Simulation summary

| Crystal | Space group | Case | Theory | Result |
|---|---|---|---|---|
| Sc6AsSe5 | C2/m | (10-1) surface | r2SCAN | work function 3.08 eV |
| MgHg4S5 | I-4 | - | r2SCAN+rVV10 | volume 24.9 Å³/atom |
| orthorhombic VYO$_3$ | - | double counting: following, kelvin: 600 | r2SCAN+DMFT at 600 K, paramagnetic | paramagnet's largest lasting local moment along one axis by DMFT 1.91 μB |
| calcium-ferrite-type Co$_2$CaO$_4$ | - | - | HSE06 | highest vibration at Γ, without the longitudinal shift, in HSE06 708 cm⁻¹; strength of the strongest infrared line in HSE06 1070 km/mol per formula unit; strength per volume of all the infrared lines in HSE06 58.73 km/mol per Å³; share of the strongest infrared line in the strength of all, in HSE06 28 %; frequency of the strongest infrared line in HSE06 612 cm⁻¹ |
| LiNbO3-type InFeO$_3$ | R3c | - | r2SCAN | largest atomic moment 3.79 μB; magnetisation 0.00 T; lead of parallel spins over the best other order -223 meV per magnetic atom |
| ordered Hf$_{1.5}$Ti$_{0.5}$InC | P3m1 | - | r2SCAN | magnetic moment 0.00 μB/atom |
| Ca$_5$SrO$_6$ | C2/m | temperature: 600, mass of: Sr, mass: 40.1 | Boltzmann equation in the hybrid HSE06, with Sr's mass set to 40.1 | share of the heat-carrying phonons' scattering that is by four-phonon collisions at 600 K by the Boltzmann equation in HSE06, with one element's mass changed 17.6 %; free path beyond which half of the heat is carried at 600 K by the Boltzmann equation in HSE06, with one element's mass changed 13.0 nm; lattice thermal conductivity along a at 600 K by the Boltzmann equation in HSE06, with one element's mass changed 5.89 W/(m K); lattice thermal conductivity along b at 600 K by the Boltzmann equation in HSE06, with one element's mass changed 5.28 W/(m K); lattice thermal conductivity along c at 600 K by the Boltzmann equation in HSE06, with one element's mass changed 6.06 W/(m K) |
| Ga$_2$Fe$_3$Mn$_3$(10-10) slab | P-6m2 | - | r2SCAN | surface energy 1.50 J/m2 |
| ReLa$_2$O$_5$ | I4/m | - | r2SCAN | electronic permittivity by r2SCAN 4.94 |
| K3AlO3 | C2/m | - | r2SCAN | volume 17.1 Å³/atom |
| Ba5Mg4Zn4 | I4/m | - | r2SCAN | magnetic moment 0.00 μB/atom |
| AlScO$_3$ perovskite(012) slab | Pnma | - | r2SCAN | surface energy 1.86 J/m2 |
| RbSb2Se4 | P-1 | - | r2SCAN+rVV10 | density 5.12 g/cm³; energy above competing phases -15 meV/atom; cohesive energy 3.05 eV/atom |
| ZnYAsO(102) slab | P4/nmm | - | r2SCAN+rVV10 | surface energy 0.92 J/m2 |
| SnHf$_3$O$_8$ | P2 | - | BSE on r2SCAN | linear dichroism of the O K edge 2.04 Mb; depth of the O K edge's first peak under the conduction band by the Bethe-Salpeter equation 0.0 eV |
| Ti$_8$C$_3$N$_4$ | C2/m | - | r2SCAN+rVV10 | magnetic moment 0.00 μB/atom |
| Nb4AlC2 | P63/mmc | start: r²SCAN | G₀W₀@r2SCAN | lifetime of electrons at 2 eV by G0W0 6.9 fs; inelastic mean free path of electrons at 2 eV by G0W0 2.8 nm; lifetime of holes at 2 eV by G0W0 5.7 fs; inelastic mean free path of holes at 2 eV by G0W0 1.4 nm |
| PbMg$_2$SiP$_4$ | I-4 | - | r2SCAN | volume 23.5 Å³/atom |
| Na2MgSnS4 | I-4 | - | r2SCAN | bulk modulus 28 GPa |
| Sn$_2$AgTh | P4/mmm | - | r2SCAN | bulk modulus 80 GPa |
| CuCaAs | Pnma | - | HSE06 | theoretical band gap 0.59 eV |
| Ni$_2$ThB$_2$ | I4/mmm | - | r2SCAN | bulk modulus 160 GPa |
| Ti2TlC | P63/mmc | - | the Boltzmann equation for a metal (on r2SCAN's electron-phonon coupling, with PBEsol's spin-orbit correction) | mean free path of electrons at 300 K in r2SCAN, with any correction for spin-orbit coupling 16.7 nm; phonon-limited resistivity at 300 K 13.53 μΩ cm; resistivity at 300 K of a square wire 8 nm wide in r2SCAN, with any correction for spin-orbit coupling 21.3 μΩ cm; Drude lifetime of the electrons at 300 K in r2SCAN, with any correction for spin-orbit coupling 30.2 fs; ratio of the highest to the lowest resistivity by direction in r2SCAN, with any correction for spin-orbit coupling 5.77; phonon-limited resistivity at 300 K along the best direction in r2SCAN, with any correction for spin-orbit coupling 9.80 μΩ cm |
| BeGeAsP | Cc | - | phonons at Γ and the response to a field (r2SCAN) | static permittivity, as AMSET was given it 11.5; polar phonon's effective energy 41 meV |
| ZnCu$_2$SiSe$_2$S$_2$ | C2 | temperature: 300 | r2SCAN | lattice thermal conductivity in its best direction at 300 K by the Boltzmann equation in r2SCAN 5.27 W/(m K); mean lattice thermal conductivity with one isotope of each element at 300 K by the Boltzmann equation in r2SCAN 4.98 W/(m K); share of the heat-carrying phonons' scattering that is by four-phonon collisions at 300 K by the Boltzmann equation in r2SCAN 11.8 %; free path beyond which half of the heat is carried at 300 K by the Boltzmann equation in r2SCAN 130.4 nm; lattice thermal conductivity along a at 300 K by the Boltzmann equation in r2SCAN 4.71 W/(m K); lattice thermal conductivity along b at 300 K by the Boltzmann equation in r2SCAN 4.77 W/(m K) |
| ordered Hf$_{0.5}$Ti$_{1.5}$N | Amm2 | - | r2SCAN | formation energy -1.42 eV/atom |
| HfGeH | C2/m | - | r2SCAN, at 300 K with vibrations | volume at 300 K with vibrations by r2SCAN 13.89 Å³ per atom |
| PtCoSc$_4$ | I422 | - | r2SCAN | density 6.05 g/cm³; energy above competing phases 69 meV/atom; cohesive energy 4.97 eV/atom; states at Fermi level 0.78 per eV per atom |
| Sc7Al3 | Cmmm | (010) surface | r2SCAN | work function 3.28 eV |
| Bi2FeO6 | P312 | - | r2SCAN+U | bulk modulus 138 GPa |
| Co$_2$ScB$_2$ | I4/mmm | - | r2SCAN, Reuss's bound at 300 K | Reuss bulk modulus at 300 K by r2SCAN 162.6 GPa |
| FeSbO$_4$ | Cmmm | - | r2SCAN+U with the gap of HSE06, with independent particles | film's extinction coefficient k at 248 nm 0.88; film's refractive index n at 248 nm 2.38 |